{"compound": "CrI3", "system": "sheet", "method": "WC", "maximum atom-resolved spin moment [μB]": 2.994}
{"compound": "WTiO4", "space_group": "Imm2", "system": "(100) surface, 4.0 Å film", "method": "DFT-PBE", "maximum atom-resolved spin moment [μB]": 0.937}
{"compound": "rhombohedral ordered Sc0.5Al0.5N", "space_group": "R3m", "system": "neutral aluminum monovacancy, 28-atom cell", "method": "DFT (LDA)", "remark": "doubtful", "maximum atom-resolved spin moment [μB]": 0.465}
{"compound": "sodium chromium selenide (NaCrSe2)", "system": "(11-20)-oriented slab, about 8 Å thick (on the ordered crystal's own axes), with Ag for the outermost Na", "method": "PBEsol+U", "maximum atom-resolved spin moment [μB]": 3.601}
{"compound": "trigonal iron aluminum gallium fluoride (FeAlGaF9)", "space_group": "P3m1", "method": "LDA+U", "maximum atom-resolved spin moment [μB]": 4.269}
{"compound": "tetragonal chromium tantalum oxide (CrTaO4)", "space_group": "I41md", "system": "(110) surface plane, 4.6 Å film", "method": "DFT-HSE06", "maximum atom-resolved spin moment [μB]": 2.385}
{"compound": "monoclinic NiCo2Cl5Br", "space_group": "Cm", "method": "vdW-DF2", "maximum atom-resolved spin moment [μB]": 2.548}
{"compound": "orthorhombic vanadium oxide (VO2)", "space_group": "Pnma", "method": "WC", "maximum atom-resolved spin moment [μB]": 0.757}
{"compound": "cubic ReK2Cl6", "method": "AM05", "remark": "not the ground state", "maximum atom-resolved spin moment [μB]": 2.317, "lab value": "ordered moment = 2.6 μB (for Re, neutron diffraction)"}
{"compound": "rhombohedral Ir2CdMgSr6O12", "space_group": "R32", "method": "DFT-PBE", "maximum atom-resolved spin moment [μB]": 0.540}
{"compound": "orthorhombic ordered Sn0.5Si0.5O2", "space_group": "Cmmm", "system": "bismuth incorporated on the tin sublattice, 1 in 8", "method": "DFT-r2SCAN", "maximum atom-resolved spin moment [μB]": 0.136}
{"compound": "CoCrS2Br2", "space_group": "Pmm2", "method": "HSE03", "maximum atom-resolved spin moment [μB]": 2.807}